## tetragonal SrNi2Sb2 (P4/nmm), neutral point defect v_Ni (5-fold site), 30-atom cell
GGA-PBEsol results
average DOS within approximately ±0.4 eV of the Fermi level: 0.573 states/eV per atom

## tetragonal ZrTa3C4 (I4/mmm), neutral point defect v_Zr, 32-atom cell
HSE results
average DOS within approximately ±0.4 eV of the Fermi level: 0.193 states/eV per atom

## hexagonal YCuSi (P63/mmc), point defect Zn_Si, 1 in 8
r²SCAN+SOC results
average DOS within approximately ±0.4 eV of the Fermi level: 0.461 states/eV per atom

## tetragonal Sr2Ir2InSi (P4mm), point defect Ba_Sr (9-fold site), 1 in 8
r²SCAN results
average DOS within approximately ±0.4 eV of the Fermi level: 0.439 states/eV per atom

## tetragonal AuCu2Zn (I4/mmm), point defect Pd_Au, 1 in 8
r²SCAN results
average DOS within approximately ±0.4 eV of the Fermi level: 0.281 states/eV per atom

## monoclinic Y4Ir4Ga (C2/m), neutral point defect Ga_Ir (10-fold site), 27-atom cell
HSE results
average DOS within approximately ±0.4 eV of the Fermi level: 0.469 states/eV per atom

## tetragonal Y2NbFeSi2 (P-4m2), point defect Ru_Fe, 1 in 4
MS1 results
average DOS within approximately ±0.4 eV of the Fermi level: 0.748 states/eV per atom
near-EF spin polarization: -1.62 %
net spin magnetic moment per cell: 5.094 μB
largest on-site spin moment: 2.483 μB

## PtCoO2 delafossite, point defect P_Co, 1 in 7
GGA-PBEsol results
average DOS within approximately ±0.4 eV of the Fermi level: 0.457 states/eV per atom
near-EF spin polarization: 21.88 %
net spin magnetic moment per cell: 1.518 μB
largest on-site spin moment: 0.210 μB

## trigonal TiRuP (P31m), point defect As_P (next to 6 Ru and 3 Ti), 1 in 9
GGA-PBEsol results
average DOS within approximately ±0.4 eV of the Fermi level: 0.675 states/eV per atom

## ZrGe2 (P21/m)
r²SCAN results
average DOS within approximately ±0.4 eV of the Fermi level: 0.280 states/eV per atom
G_Hill: 77.93 GPa
E_Hill: 191.2 GPa
VRH Poisson's ratio: 0.227
longitudinal acoustic velocity (polycrystalline average): 5.544 km s⁻¹
polycrystalline shear wave velocity: 3.296 km s⁻¹

## cubic Ir2ZnGa (Fm-3m), point defect In_Ga, 1 in 8
HSE results
average DOS within approximately ±0.4 eV of the Fermi level: 0.219 states/eV per atom

## trigonal Ti8Al4CN3 (P-3m1), point defect O_N (site 2 of 2), 16.7% O
DFT-LDA results
average DOS within approximately ±0.4 eV of the Fermi level: 0.455 states/eV per atom

## hexagonal HfFe6Ge4Si2 (P6/mmm), point defect Zn_Fe, 1 in 18
GGA-PBEsol results
remark: doubtful
average DOS within approximately ±0.4 eV of the Fermi level: 0.805 states/eV per atom
near-EF spin polarization: -7.97 %
net spin magnetic moment per cell: 2.97 μB
largest on-site spin moment: 1.716 μB

## rhombohedral La2Rh3Hg (R-3m)
r²SCAN results
average DOS within approximately ±0.4 eV of the Fermi level: 0.609 states/eV per atom

## Y3CuGa2Al3 (P31m), neutral Y-on-Ga antisite, 27-atom cell
HSE12s results
average DOS within approximately ±0.4 eV of the Fermi level: 0.399 states/eV per atom

## tetragonal CaScSb (P4/nmm)
SCAN results
average DOS within approximately ±0.4 eV of the Fermi level: 0.839 states/eV per atom

## monoclinic Hf2InTe4 (P2/m), neutral point defect v_Te (5-fold site), 28-atom cell
optB88-vdW results
average DOS within approximately ±0.4 eV of the Fermi level: 0.430 states/eV per atom

## orthorhombic MoVS3Se (Pmm2)
rVV10 results
average DOS within approximately ±0.4 eV of the Fermi level: 0.584 states/eV per atom

## tetragonal LaZrAs (P4/nmm), neutral point defect La_Zr, 24-atom cell
GGA-PBEsol results
average DOS within approximately ±0.4 eV of the Fermi level: 0.915 states/eV per atom

## hexagonal Sc2Fe3Al (P63/mmc), point defect Zr_Sc, 1 in 12
r²SCAN results
average DOS within approximately ±0.4 eV of the Fermi level: 0.832 states/eV per atom
near-EF spin polarization: -36.02 %
net spin magnetic moment per cell: 28.57 μB
largest on-site spin moment: 2.379 μB

## trigonal IrRhCoCu (P3m1), point defect Pt_Co, 1 in 9
GGA-PBEsol results
average DOS within approximately ±0.4 eV of the Fermi level: 1.054 states/eV per atom
near-EF spin polarization: 0.73 %
net spin magnetic moment per cell: 23.28 μB
largest on-site spin moment: 1.901 μB

## tetragonal HfTaGe (I4/mmm), point defect Zr_Hf, 10% Zr
N12 results
average DOS within approximately ±0.4 eV of the Fermi level: 0.479 states/eV per atom

## tetragonal YCoAl5 (P4/mmm), neutral point defect Al_Co, 28-atom cell
HSE results
average DOS within approximately ±0.4 eV of the Fermi level: 0.260 states/eV per atom

## rhombohedral SrPt3 (R-3m), neutral point defect v_Pt (site 2 of 3), 36-atom cell
HSE03 results
average DOS within approximately ±0.4 eV of the Fermi level: 0.457 states/eV per atom